DFT results

At the r2SCAN level, Mg₂SnF₆ (space group P3̄1m, #162) shows an enthalpy of formation of -3.3 eV/atom.
At the r2SCAN+rVV10 level, In₂BiSb (space group I4̄2d, #122) shows an enthalpy of formation of -0.1 eV/atom.
According to HSE06, perovskite LuCrO₃ has an enthalpy of formation of -3.0 eV/atom.
At the r2SCAN level, ZrFeSi (space group Pnma) shows an enthalpy of formation of -0.7 eV/atom.
According to r2SCAN, Y₄AsS₃ (space group I4/mmm, #139) has an enthalpy of formation of -2.2 eV/atom.
According to r2SCAN+rVV10, LaBi₃S₆ (space group P2₁/m, #11) has an enthalpy of formation of -1.0 eV/atom.
According to r2SCAN, La₄Mg₃Ni₂ (space group P2/m, #10) has an enthalpy of formation of -0.2 eV/atom.
According to r2SCAN+rVV10, Ba₂NiZn (space group P6₃/mmc, #194) has an enthalpy of formation of -0.1 eV/atom.
At the r2SCAN level, zinc-blende MgS shows an enthalpy of formation of -1.6 eV/atom. Experimentally, MgS (Fm-3m) has a formation enthalpy of -347 kJ/mol (298 K).
At the HSEsol level, K₂SiTe₄ (space group P2₁/c, #14) shows an enthalpy of formation of -0.7 eV/atom.
At the r2SCAN level, CeFe₂Al₁₀ (space group Cmcm, #63) shows an enthalpy of formation of -0.3 eV/atom.
According to r2SCAN, TaVMo (space group Imma, #74) has an enthalpy of formation of -0.1 eV/atom.
According to r2SCAN+rVV10, SiTe (space group R-3m) has an enthalpy of formation of 0.1 eV/atom.
At the r2SCAN+U level, LiMo8O12(PO4)8 (space group P-1) shows an enthalpy of formation of -2.2 eV/atom.
At the r2SCAN level, Ba₂OBr₂ (space group Ibam, #72) shows an enthalpy of formation of -2.7 eV/atom.
At the r2SCAN level, CN (space group P6₃/mmc, #194) shows an enthalpy of formation of 0.3 eV/atom.